WAsBr (P63mc), sheet, 1 layer
functional: PET-MAD-S 1.6+D3(BJ) (machine-learned potential)
energy of cleavage: 0.52 J m⁻²

GeSSe (P3m1), sheet, 3 layers
functional: PBE+D3(BJ)
energy of cleavage: 0.39 J m⁻²

Mo1 O6 W1 (Pm), 2D sheet, 2 layers
functional: rev-vdW-DF2
energy of cleavage: 0.32 J m⁻²

Ge5SiP6 (Cm), sheet, 2 layers
functional: PBE+D3(BJ)
energy of cleavage: 0.50 J m⁻²